{"compound": "rhombohedral AlNiLiBr6", "space_group": "R3", "method": "r2SCAN", "remark": "the magnetic order is undecided", "net magnetic moment μ [μB/atom]": 0.22}
{"compound": "rhombohedral ScCsSe2", "space_group": "R3m", "method": "r2SCAN", "shear modulus μ [GPa]": 25, "Young modulus [GPa]": 62}